Simulation summary

polar orthorhombic (Pca21) Hf0.5Zr0.5O2 with Fe on 12.5% of the cation sites and compensating vacancies on 3.12% of the O sites, zero pressure, single Hf14Zr14Fe4O62 SQS realization, uniform (no nucleation or domain walls) switching through the tetragonal phase
functional: DFT (LDA)
remark: not checked against measurements
switching barrier: 69.4 meV per formula unit
energy of the reversed state relative to the start, with the dopants left in place: 61.0 meV per formula unit
spontaneous polarization (half the charge switched along c): 45.9 μC/cm²

wurtzite ZnO, oxygen divacancy, charge +1, spin 1/2, about C1 symmetry, nucleus: O with 4 Zn at 1.93 to 2.00 Å, 3.8 Å from the atom with the most spin
functional: PBEsol on HSE06 geometries
remark: this charge is never the stable one
isotropic ¹⁷O hyperfine coupling a: -17.2 MHz
axial ¹⁷O hyperfine coupling b (A∥ = a + 2b): -3.28 MHz
quadrupole coupling eQVzz/h of ¹⁷O: -0.91 MHz
net spin on the atom (in its Voronoi cell): 0.024 electrons

gas-phase reaction SiH3(NEtMe) → SiH4 + MeN=CHMe
functional: PBE0-D3(BJ)
remark: not checked against measurements
reaction enthalpy at 298 K: 121.7 kJ/mol
reaction entropy at 298 K and 1 bar: 138 J/(mol K)

2H-stacked MoSe2 (P63/mmc) in which vanadium substitutes for 2% of the molybdenum atoms (impurity density 3.2×10²⁰ cm⁻³), layered bulk, neutral dopants in a periodic supercell, undoped r2SCAN+rVV10 lattice parameters, without SOC
functional: LAK on r²SCAN+rVV10 geometries
remark: not checked against measurements
Fermi level below the valence band edge (undoped host with as many holes in jellium): 0.182 eV

amorphous form of InGaZnO4, O atom (bonded to 1 In, 1 Ga and 1 Zn; to 2 In, 1 Ga and 1 Zn without the defect; 3.12 Å from the defect) at an O vacancy (charge 0; the missing O was bonded to 2 In, 1 Ga and 1 Zn; nearest metals In at 1.9 Å, Zn at 2.0 Å, Ga at 2.0 Å, In at 2.1 Å and Zn at 3.3 Å)
functional: DFT-r2SCAN
remark: not checked against measurements; a learned potential made the glass; with the core hole its sign may differ
initial-state O 1s binding-energy shift (relative to its element's mean in the defect-free film): -0.24 eV
initial-state O 1s binding-energy shift (relative to the same atom without the defect): -0.51 eV

Co [No. 225], bound vacancy–nitrogen pair, ferromagnetic phase, 5 Co in the first shell of N, counting vacancy creation, N2 gas as the nitrogen source
functional: r²SCAN on rescaled RPBE geometries
remark: not checked against measurements; this functional tends to overestimate metals' moments
solution energy (without zero-point energy): 2.23 eV
solution energy (with zero-point energy from RPBE): 2.25 eV

hexagonal La2O3, Ag dopant on a La site
functional: DFT-r2SCAN
remark: this charge state isn't settled
Bader charge of the Ag atom (defect charge +3): 1.14 e

(Ga, Gd)-codoped w-AlN with Ga on 16.7% and Gd on 16.7% of cation sites, fully relaxed Al32Ga8Gd8N48 supercell, one special quasi-random structure
functional: DFT-HSE06
remark: the same calculation in r2SCAN+rVV10 missed its lab check
optical permittivity perpendicular to c: 4.85
optical permittivity along c: 4.94

isolated Mo adatom on W(100)
functional: r²SCAN+rVV10
remark: this method missed its lab check on barriers; the slab's magnetism may be an artefact
hopping diffusion barrier in the easiest direction: 1.840 eV
hopping diffusion barrier in the second easiest direction: 2.343 eV
barrier for exchange with a surface atom: 2.359 eV

the reaction SiH3SiH* → SiH3* + SiH* on Si-terminated tetragonal MoSi2(112)
functional: harmonic transition-state theory on rev-vdW-DF2
remark: this method missed its lab check on barriers; the surface itself rearranges
log10 of the backward rate constant in s⁻¹ (300 °C, per site at unit coverages): 3.9

Al2Au [No. 225], Cl interstitial, Cl2 partial pressure of 1 bar, provided no compound precipitates
functional: PBEsol on rescaled r²SCAN geometries
remark: not checked against measurements
log10 of the solubility in Cl atoms per host atom (100 °C): -33.3
log10 of the solubility in Cl atoms per host atom (400 °C): -19.9
log10 of the solubility in Cl atoms per host atom (800 °C): -13.6

AlNi [No. 221], N_Ni–O_Ni defect pair, with both N and O off-center,, CsCl-type lattice, 108-site simulation cell, r(N–O) = 2.65 Å, nominal site separation 4.05 Å, coordination shells of 4 Al + 1 Ni around N and 4 Al + 1 Ni around O, sharing 2 host atoms
functional: DFT-r2SCAN
change in the relaxation volume on pairing: 0.6 Å³
largest displacement of a host atom: 0.34 Å
Bader charge of N: -2.22 e
shortest N-Al distance: 1.92 Å
displacement of N off the lattice site: 1.28 Å
Bader charge of O: -1.69 e

splitting of Al(CH3)F2* into co-products AlF2* and CH3* on the (321) face of molybdenum
functional: harmonic transition-state theory on rev-vdW-DF2
remark: this method missed its lab check on barriers
log10 of the forward rate constant in s⁻¹ (200 °C): 12.1
log10 of the forward rate constant in s⁻¹ (300 °C): 12.2
log10 of the forward rate constant in s⁻¹ (400 °C): 12.3
log10 of the backward rate constant in s⁻¹ (300 °C, per site at unit coverages): 6.9
log10 of the reaction probability per collision from the gas (300 °C): 0.0

the reaction BH2OC(CH3)(CHC(CH3)(O))* → acac* + BH2* on Ir(211), acac: acetylacetonate
functional: optB88-vdW//rev-vdW-DF2
remark: not checked against measurements; a bond is so stretched that an adsorbate may be little more than its pieces
reaction energy (each species adsorbed separately): 0.01 eV

PdSi [No. 62], Si vacancy
functional: PBEsol + transition-state theory with r²SCAN vibrations
remark: the same calculation in r2SCAN missed its lab check on diffusion in compounds
log10 of the defect's own diffusion coefficient in cm²/s at 300 °C (along b): -10.4

(Y, Ce)-codoped HfO2 in the antipolar Pbca structure (6.25% and 3.12% cation substitution, respectively, with compensating vacancies at 1.56% of O sites), fully relaxed Hf29Y2CeO63 supercell, one special quasi-random structure
functional: DFT-PBEsol
shortest edge of the pseudocubic cell: 5.024 Å
middle edge of the pseudocubic cell: 5.085 Å
longest edge of the pseudocubic cell: 5.234 Å

amorphous In-Ga-Zn oxide (In:Ga:Zn = 1:3:2), H atom (neighbours Ga at 1.58 Å (which has 4 O), Zn at 2.09 Å (4 O); nearest O at 2.66 and 2.70 Å) at an O vacancy holding one H (charge 0; as H on metal; the missing O was bonded to 1 Ga and 3 Zn; nearest metals Zn at 1.4 Å, Ga at 1.8 Å, Ga at 3.2 Å, Zn at 3.4 Å and Ga at 3.6 Å)
functional: LAK on r²SCAN geometries
remark: not checked against measurements; a learned potential made the glass; this form is never the stable one in HSE06
isotropic ¹H hyperfine coupling: 1.2 MHz
principal ¹H hyperfine value (smallest in size): 0.3 MHz
principal ¹H hyperfine value (middle in size): 0.4 MHz
principal ¹H hyperfine value (largest in size): 2.8 MHz

OH on amorphous SiO2 (4.1 F per nm²), not dissociated, surface concentration 0.69E14 cm-2
functional: ωB97M-V//r²SCAN+rVV10
remark: not checked against measurements; one small patch, and a learned potential made the glass; the surface is metastable, as it has a lower form
adsorption energy (negative if bound): -0.16 eV

β-Si3N4 [P63/m], Ge on N's site, on the N site with 3 Si neighbours at a mean 1.74 Å, net spin 1 μB at charge 0 and 0 μB at charge -1, in a metastable form at charge 0
functional: HISS
remark: one charge is never the lowest (negative U); it has rearranged away from the named sites; one vibration describes it poorly; such barriers missed their lab check, and real ones can be far lower
Marcus capture barrier (electron capture at charge 0): 0.96 eV
Marcus capture barrier (hole capture at charge -1): 0.69 eV

amorphous form of Ga2O3, H atom (neighbours Ga at 1.53 Å (which has 3 O); nearest O at 2.62 and 2.64 Å) at interstitial H (charge -1; as H on metal; nearest metals Ga at 1.5 Å, Ga at 3.0 Å, Ga at 3.1 Å, Ga at 3.1 Å and Ga at 3.2 Å)
functional: LAK on r²SCAN geometries
remark: such values missed their lab check, which had only other elements; a learned potential made the glass; usually not the lowest form at this charge
quadrupole coupling C_Q of ²H: 0.087 MHz
field-gradient asymmetry η: 0.05

the gas-phase reaction MoOF4 + Si(NH2)(OSiH3)3 → Mo(NHSi(OSiH3)3)(OH)F4, second reactant: a molecular model of an amino group on oxide; surface modeled: silicon oxynitride
functional: ωB97X-D3(BJ)
Hirshfeld charge on the Mo in the product: 1.06 e

substrate-free ZrO2 film 6 cation layers thick, cut parallel to the (001) plane of the tetragonal P42/nmc crystal, Miller indices referred to a 3.6 × 3.6 × 5.2 Å cell, NH substituted for O, 2 per 26 Å² surface cell on each side
functional: r²SCAN+rVV10
remark: not checked against measurements
mean bond length in cation layer 1 (counted from the surface, mean of both faces): 2.079 Å
mean bond length in cation layer 2 (counted from the surface, mean of both faces): 2.152 Å
mean bond length in cation layer 3 (counted from the surface, mean of both faces): 2.154 Å

gaseous SnH2(SiH3)⁺, singlet, cation of: dihydrido(silyl)tin
functional: ωB97X-D3(BJ)
Sn-H distance (center to ligand): 1.691 Å
Sn-Si distance: 2.560 Å
H-Sn-H angle: 111 degrees
smallest H-Sn-Si angle: 124 degrees
largest H-Sn-Si angle: 125 degrees

clean (0001) surface of ruthenium, TaCl5 adsorbed on a full inhibitor layer of aniline (bound by aniline → C6H6N* + ½ H2; 1.9 per nm²), lateral cell area 1.57 nm², under 10 Pa of gas
functional: transition-state theory on r²SCAN+rVV10
remark: not checked against measurements; the inhibitors move aside, over an unknown barrier; with estimated vibrations
log10 of the equilibrium fractional coverage by the intact molecule, ignoring reactions (400 °C): 0.0

gas-phase dissociation SeMe(CF3) → Se(CF3) + CH3
functional: ωB97M-V//ωB97X-D3(BJ)
remark: not checked against measurements
bond dissociation energy at 0 K: 2.80 eV

planar-constrained hexagonal h-Al0.75Sc0.25N with 16.7% of the cations replaced by La, epitaxially strained to the (0001) plane of the wurtzite phase at +1% biaxial strain, single Al28Sc12La8N48 SQS
functional: HSE06 on r²SCAN+rVV10 geometries
remark: not checked against measurements
highest filled level relative to the wurtzite film's (aligned at the anions): 0.46 eV
lowest empty level relative to the wurtzite film's (aligned at the anions): -0.47 eV

hydrogenated amorphous silicon carbide (SiC:H) with 42% H (modelled as Si40C44H60), reaction Si-H + HCl → Si-Cl + H2 of one molecule with one Si-H bond, mean over 3 typical bonds
functional: r²SCAN on r²SCAN+rVV10 geometries
remark: barely checked against measurements; the glass is a bond-switching model; probably about 0.2 eV too low, to judge by coupled cluster on molecules
transition-state energy (relative to the free gas and the empty glass): 2.01 eV
activation barrier (from the molecule's lowest state beside the bond): 1.59 eV

gaseous TiCl2(OMe)2, name: dichlorodimethoxotitanium
functional: ωB97M-V//ωB97X-D3(BJ)
Ti 3d share of the extra electron's orbital in the relaxed anion: 76 %
Cl 3p share of the extra electron's orbital in the relaxed anion: 12 %
share of the extra electron's orbital in the relaxed anion that lies outside the free atoms' occupied shells: 9 %
root-mean-square radius of the extra electron's orbital in the relaxed anion: 1.3 Å

diamond cubic Si [No. 227], substitutional Gd dopant, 1×10²⁰ cm⁻³ defects in the +1 charge state, Gd displaced from the lattice site on relaxation, without phonon–carrier scattering
functional: HSE06 (partly with r²SCAN force constants) + T-matrix and Boltzmann transport
remark: the same calculation in r2SCAN missed its lab check on dopants that give free carriers; from a small supercell, whose images affect the defect strongly
lattice thermal conductivity at 200 K: 60.9 W/(m K)
lattice thermal conductivity at 400 K: 38.9 W/(m K)
lattice thermal conductivity at 600 K: 30.0 W/(m K)

LuRh3B2 [P6/mmm], (0001) top surface, current along [11-20], single crystal with fully diffuse surfaces
functional: r²SCAN + a Boltzmann size-effect model
remark: not checked against measurements; its bulk resistivity comes from a calculation that missed its lab check
square-wire resistivity at 295 K (5 nm wide): 174 μΩ cm
square-wire resistivity at 295 K (10 nm wide): 130 μΩ cm
square-wire resistivity at 295 K (20 nm wide): 108 μΩ cm

bare Ag(111), etch step SF6(g) → 3 F (each on 2 Ag) + SF3 (near the surface, with no covalent bond to it), where the SF3 is held as a cation (SF6 breaking its S-F bond), 1.15 nm² cell
functional: transition-state theory on rev-vdW-DF2//r²SCAN+rVV10
remark: not checked against measurements; a structure isn't fully relaxed
log10 of the rate of crossing the barrier in s⁻¹ (from the gas at 1 Torr, per free site, 25 °C): 4.4
log10 of the rate of crossing the barrier in s⁻¹ (from the gas at 1 Torr, per free site, 250 °C): 4.4

gaseous Ta(OMe)⁺, quartet, cation of: methoxotantalum
functional: B2GP-PLYP-D3(BJ)//ωB97X-D3(BJ)
remark: the doublet is spin-contaminated, so the true gap may differ much; a ground state's spin is unsure
electronic energy of the doublet relative to the quartet: 0.13 eV